First-principles data

With r²SCAN+D3(BJ), we obtain for Cs₂PdTeSe in Pmc2₁ (remark: doubtful: the cell and its end members may not have kept one structure) a formation energy referenced to the Pbam phases of Cs₂PdTe₂ and Cs₂PdSe₂ of 5.871 meV/atom.